Calculated properties

1. reaction intermediate of HfCl4 + BBr3 → HfBrCl3 + BBr2Cl (ligand exchange, gas phase), singlet state, after bond formation but before bond cleavage: ωB97X-D3(BJ) B-Cl distance (bond that the reaction forms) 1.87 Å, B-Cl Mayer bond order (bond that the reaction forms) 0.98